L12 Ni3Ge (Pm-3m, #221) (constrained to the Ni3Si lattice) was studied in DFT (LDA), where its net spin moment equals 0.00 μ_B/atom.
Within DFT (PBE), fluorite-type Ga2Pt (Fm-3m, #225) is found to have a density of states N(E) averaged over approximately EF ± 0.2 eV of 0.412 states/eV per atom and a mean magnitude of the group velocity on the Fermi surface of 9.890 10⁵ m/s.